Computed values

1. Sc4CBiPb [Cmcm, No. 63]: HISS+SOC (remark: doubtful: it includes the strain energy of another functional's geometry) enthalpy of mixing ΔH_mix from the I4/mmm end members Sc4CPb2 and Sc4CBi2 -3.989 meV/atom